Computed values

Crystal & Case & Theory & Remark & Spectral width of the emission at T = 0 K (h⁺ capture, initial q = +1) [eV] \\
\hline
m-HfO$_2$ & pair made of an O-site vacancy and a C-for-O substitution, on the O site with 4 Hf neighbours at a mean 2.20 Å and the O site with 3 Hf neighbours at a mean 2.08 Å, net spin 0 μB at charge +2 and 1 μB at charge +1, in a metastable form at charge +1 & HISS & it has rearranged away from the named sites; one charge is never the lowest (negative U); one vibration describes it poorly; the host also self-traps holes; such values missed their lab check & 0.50 \\